Crystal & Space group & Case & Functional & Remark & Result \\
\hline
Pd3Ni & I4/mmm & (100) surface, 3.8 Å film & vdW-DF-cx & - & work function Φ 4.87 eV \\
Ag4CdHgSn2S4Se4 & P1 & - & HSE06 hybrid DFT & - & D$_{calc}$ 5.591 g cm⁻³; avg. NN distance r$_{NN}$ 2.505 angstrom; a-axis length 7.383 angstrom; unit cell dimension b 7.415 angstrom; cell length c 8.322 angstrom; average nearest-neighbor distance around Cd (CN = 4) 2.628 angstrom \\
ZrSn$_2$Se$_3$Te$_3$ & #8 & - & r2SCAN+D3(BJ) & - & computed VBM–CBM gap 0.00 eV \\
Na$_2$FeSe$_2$ & #72 & neutral V$_{Se}$, supercell size: 30 atoms, reference: pure elements & HSE06 hybrid DFT & not the ground state; doubtful: the cells may differ in a second way, such as a distortion that only some of them made, so their differences needn't come from the stated change & defect formation enthalpy ΔH$_f$ 2.92 eV \\
Sc$_2$FeAl$_4$Ge$_2$ (001) surface & #139 & t$_{film}$ = 9.4 Å & PBEsol+DMFT & - & largest local d moment surviving at long times in the paramagnet 0.064 μ_B; maximum instantaneous local moment of a d shell 1.600 μ_B \\
V14PdIr & Pm-3m & - & HISS & - & atomic volume 13.0 Å3/atom \\
RaPdO$_3$ & #186 & Co$_{Pd}$, site fraction 1/6 & PBEsol+U & - & net spin magnetic moment per cell 5 μ_B; largest atomic spin magnetic moment 3.127 μ_B \\
La$_2$PdGa & #123 & - & r2SCAN+SOC & - & computed VBM–CBM gap 0.00 eV \\
NbW$_4$S$_5$Se$_5$ & #8 & nanosheet, 1-layer-thick film & rVV10 & - & energy of cleavage 0.48 J m-2 \\
AgNCO & #63 & Cr$_{Ag}$, site fraction 1/8 & rVV10 & doubtful: the moment doesn't fit the electron count, so bands are partly filled on this k-mesh & net spin magnetic moment per cell 4.264 μ_B; largest atomic spin magnetic moment 3.272 μ_B \\
Zr$_3$MoRh$_2$ & #164 & Pd$_{Rh}$ (site 1 of 3), site fraction 1/12 & SevenNet-l3i5 (machine-learned potential) & - & ΔE$_{sub}$ 0.32 eV \\
CuIn & I4/m & (100) surface, 14.1 Å film & HISS & - & average DOS within approximately ±0.2 eV of the Fermi level 0.326 states/eV per atom \\
Zr2TiS4Se2 & Cm & sheet, 1 layer & HSE06+D3(BJ) & - & computed VBM–CBM gap 1.24 eV \\
Fe2Co3Ni2 & C2/m & - & DFT (PBEsol) & - & magnetic moment 1.58 μB/atom \\
CrCo$_2$Ge (110) surface & #225 & t$_{film}$ = 6.0 Å & DFT (PBEsol) & - & work function Φ 4.70 eV \\
Sr2AuAl & R3m & neutral Al-on-Au antisite, 52-atom cell & BEEF-vdW & - & average DOS within approximately ±0.4 eV of the Fermi level 0.847 states/eV per atom \\